Computed values

According to RPBE, orthorhombic TiVSi$_{2}$ [Cmmm] has a mean atomic volume of 14 Å3/atom.
At the GFN1-xTB (tight binding) level, rhombohedral Si$_{2}$GeSn [R3m] (-3% biaxial strain in the (10-10) plane) shows an E$_{strain}$ of 18.70 meV/atom and a ⟨σ$_{∥}$⟩ (tension positive) of -3.959 GPa.